Simulation summary

r²SCAN+rVV10 gives a shorted capacitor of wurtzite Al0.86Sc0.14N (0001) between N-ended WN(0001) electrodes (8 cation planes thick, ordered alloy with zigzag chains of the rarer cation, NiAs-type WN strained to fit the film, abrupt single-domain model, at the interface that the polarization points toward) (remark: not checked against measurements; an electrode reconstructed) an areal density of contacts from the film's Al to the electrode's W of 9.9 per nm², a shortest length of contacts from the film's Al to the electrode's W of 3.16 Å, a mean length of contacts from the film's Al to the electrode's W of 3.28 Å, an areal density of contacts from the film's Sc to the electrode's W of 4.9 per nm², a shortest length of contacts from the film's Sc to the electrode's W of 3.32 Å and a mean length of contacts from the film's Sc to the electrode's W of 3.33 Å.